Compound	Symmetry	System	Functional	Surface energy [J/m²]
Nb3Zn	No. 223	(111) surface plane	r2SCAN	2.1